Simulation summary

alpha-VO(SO4) [P4/n] by r2SCAN+U => energy change from FM to the most stable non-FM ordering 1 meV per magnetic atom
InNb6Sb [Pm-3] by DFT (r2SCAN) (remark: the magnetic order is undecided) => energy change from FM to the most stable non-FM ordering 0.4 meV per magnetic atom
PtMn2O6 [Pbcn] by r2SCAN+U => energy change from FM to the most stable non-FM ordering -9 meV per magnetic atom
Mn2Si [P-62m] by DFT (r2SCAN) => energy change from FM to the most stable non-FM ordering 85 meV per magnetic atom